Cs3Mn2CrF12 [Amm2] / GGA-PBEsol / calculated energy gap: 0.0 eV
1T-SnSSe / LDA (VWN) / me*: 0.30 mₑ
rhombohedral In₂Ga₃SbAs₄ [R3m, rhombohedral] / DFT-LDA / formation enthalpy: -0.2 eV/atom
tetragonal YSc₂InN₄ [I4̄m2, tetragonal] / MACE-MPA-0 (machine-learned potential) / G_VRH: 123.7 GPa / Young's modulus E in the Hill approximation: 302.5 GPa / C11: 342.9 GPa / C12: 100.5 GPa / C13: 111.8 GPa / C33: 305.4 GPa
K2PbCuCl6 [Fm-3m] / SevenNet-0 (machine-learned potential) (remark: without LO-TO splitting) / highest optical phonon frequency at Γ: 242 cm^-1
hexagonal CoPd [P6̄m2, hexagonal] / GGA-PBE / D_calc: 10.23 g cm⁻³ / avg. NN distance rNN: 2.636 Å / unit-cell parameter a: 2.699 Å / unit cell dimension c: 4.253 Å / mean bond length between the Pd site and its 12 nearest neighbours: 2.668 Å
HfSiO4 [Cmmm], +1.2% biaxial strain in the (001) plane / GGA-PBE / calculated energy gap: 1.8 eV [expt.: unstrained HfSiO4 (amorphous): band gap = 6.0 eV]
trigonal SnGeSi₂O₈ [P3, trigonal] / GGA-PBE / me*: 0.56 mₑ
Mo3Fe3Ga2C2 [P-4m2] / GGA-PBE / D_calc: 8.102 g cm⁻³ / avg. NN distance rNN: 2.127 Å / unit-cell parameter a: 4.000 Å / unit cell dimension c: 7.927 Å / mean bond length between the Mo site and its 2 nearest neighbours: 2.026 Å
monoclinic Sn₂ZnO₃ [C2/m, monoclinic], +3% biaxial strain in the (001) plane / r²SCAN / average volume per atom: 17 Å^3/atom
cubic SrTiO₃ (strontium titanate) [Pm3̄m, cubic], on the lattice of SrNbO3 / MACE-MPA-0 (machine-learned potential) / aggregate compressional wave velocity VP: 6.894 km s⁻¹ / isotropic aggregate VS: 4.158 km s⁻¹ / θD from the mean sound velocity: 573.8 K [expt.: SrTiO3 (perovskite, Pm-3m): longitudinal speed of sound = 8.03 km/s (isotropic aggregate); unstrained SrTiO3 (Pm-3m): Debye temperature = 490 K; unstrained SrTiO3 (perovskite, cubic, Pm-3m): transverse speed of sound = 4.778 km/s (298 K, Hill average of single-crystal constants, ultrasonic pulse)]
PtSSe, 2D slab, +3% biaxial strain in its plane / r²SCAN / avg. NN distance rNN: 2.451 Å / thickness between the outermost atoms: 2.533 Å / shortest center-to-vertex distance in the Se coordination polyhedron: 2.518 Å / largest Se–ligand distance in the first coordination shell: 2.534 Å
B2 TaMo, +1.5% biaxial strain in the (111) plane / GGA-PBE / unit-cell parameter a: 3.246 Å / D_calc: 13.46 g cm⁻³ / avg. NN distance rNN: 2.754 Å / shortest center-to-vertex distance in the Ta coordination polyhedron: 2.754 Å / largest Ta–ligand distance in the first coordination shell: 2.830 Å / strain perpendicular to the (111) plane: -1.555 %
Ga4PAsSb2 [P1] / GGA-PBE / formation enthalpy: -0.2 eV/atom
monoclinic PtPdTe₄ [P2/m, monoclinic] / rSCAN / near-Fermi-level density of states (DOS, window half-width ≈ 0.2 eV): 0.438 states/eV per atom
rhombohedral HfTiN₂ [R3m, rhombohedral] / PET-OMAD-S (machine-learned potential) / formation enthalpy: -1.6 eV/atom
tetragonal NiCuAl [I4mm, tetragonal], +2% biaxial strain in the (100) plane / SCAN / near-Fermi-level density of states (DOS, window half-width ≈ 0.2 eV): 0.445 states/eV per atom / mean carrier speed at the Fermi energy: 6.349 10⁵ m/s
tetragonal Na₂Cu₂SeTe [P4mm, tetragonal] / DFT-LDA / formation enthalpy: -0.5 eV/atom
monoclinic HfZr₂N₃ [C2/m, monoclinic] / GGA-PBEsol / shortest center-to-vertex distance in the Hf coordination polyhedron: 2.238 Å / largest Hf–ligand distance in the first coordination shell: 2.242 Å
B2 RhAl [Pm-3m], at 7.5 GPa / DFT-LDA / near-Fermi-level density of states (DOS, window half-width ≈ 0.2 eV): 0.240 states/eV per atom / mean carrier speed at the Fermi energy: 6.124 10⁵ m/s
CuPt-ordered InGaSb2 [R3m], +1% uniaxial strain along [11-20] / GGA-PBEsol / unit-cell parameter a: 4.465 Å / unit cell dimension c: 21.89 Å / D_calc: 5.603 g cm⁻³ / avg. NN distance rNN: 2.694 Å / shortest center-to-vertex distance in the In coordination polyhedron: 2.779 Å / largest In–ligand distance in the first coordination shell: 2.819 Å
tetragonal ZnGaAlSe₄ [I4̄, tetragonal] / GGA-PBEsol / harmonic average of the effective mass of holes over crystal directions: 0.335 mₑ / G_VRH: 25.80 GPa / Young's modulus E in the Hill approximation: 64.34 GPa / C11: 61.68 GPa / C12: 29.33 GPa
monoclinic TaSiCSn [Cm, monoclinic], at 0.5 GPa / r²SCAN / average volume per atom: 17 Å^3/atom
L12 Ni3Fe [Pm-3m] / WC / near-Fermi-level density of states (DOS, window half-width ≈ 0.2 eV): 0.762 states/eV per atom / spin polarization around the Fermi energy: -58.13 % / maximum local spin moment: 2.906 μ_B [expt.: ordered moment = 2.99 μB (Cu3Au type, for Fe, ordered state)]
Ti2Cl3I3 [Amm2] / r²SCAN (remark: doubtful) / near-Fermi-level density of states (DOS, window half-width ≈ 0.2 eV): 0.295 states/eV per atom / spin polarization around the Fermi energy: 10.52 %
NbCrN2 [P3m1], on the lattice of NbVN2 / r²SCAN / magnetic moment per atom: 0.3 μB per atom
Zr4SSe7 [C2] / HSE06@PBE / calculated minimum direct band gap: 2.636 eV
trigonal Ga₂PAs [P3m1, trigonal], -3% biaxial strain in the (0001) plane / GGA-PBEsol / lowest ω_opt(Γ) (< 0 if imaginary): 61.71 cm^-1
trigonal TaNb₂P₃ [P3̄m1, trigonal] / GGA-PBE / formation enthalpy: -0.6 eV/atom
rhombohedral MgZn₄O₅ [R3m, rhombohedral] / SevenNet-0 (machine-learned potential) / formation enthalpy: -1.7 eV/atom
tetragonal TbTe₂ [P4/nmm, tetragonal], +0.75% biaxial strain in the (001) plane / GGA-PBEsol / magnetic moment per atom: 1.9 μB per atom
Pb2BiNbO6 [Amm2] / MACE-MPA-0 (machine-learned potential) (remark: without LO-TO splitting) / highest optical phonon frequency at Γ: 755 cm^-1